formula & symmetry & case & theory & remark & result & measured \\
\hline
Pd₅InP & P4/mmm, #123 & point defect As_P, 25% As doping & MS2 & - & N(E) within ~0.4 eV of EF 0.205 states/eV per atom & - \\
In & I4/mmm & (100) surface, 10.1 Å film & r2SCAN meta-GGA & - & surface energy γ 0.4 J/m^2 & In (I4/mmm): mean surface energy 0.6 J/m² \\
Ni₂GeSi & Pmc2₁, #26 & - & SevenNet-0 (machine-learned potential) & - & cell volume per atom 13 Å³/atom & - \\
stishovite (silicon(IV) oxide) & P4₂/mnm, #136 & neutral point defect V_Si, 24-atom cell, Si-rich growth conditions & GGA-PBE & doubtful: it includes the strain energy of another functional's geometry & energy of formation 13.4 eV & - \\
Ge2SiC & R3m & (11-20) surface, 7.1 Å film & DFT-LDA & - & work function 4.7 eV & - \\
WNbO4 & Cmmm & - & GGA-PBE & doubtful: it includes the strain energy of another functional's geometry & ΔEf -2.2 eV atom⁻¹ & - \\
zinc-blende SiGe & F4̄3m, #216 & (110) facet, d_slab = 21.5 Å, hydrogen termination & DFT-LDA & - & electron affinity 3.5 eV & - \\
orthorhombic yttrium nickelate perovskite & - & neutral point defect V_O (4-fold site), 40-atom supercell & GGA-PBE & - & calculated HOMO-LUMO energy gap ΔEHL 0.000 eV & - \\